We ran GFN1-xTB (tight binding) on SiGe (No. 25) (+2.4% biaxial strain in the (001) plane) and found that its calculated direct band gap is 0.223 eV.
We ran DFT (r2SCAN) on AlCu intermetallic (No. 227) (remark: doubtful: it includes the strain energy of another functional's geometry) and found that its energy relative to the R-3m ordering is 47.63 meV/atom.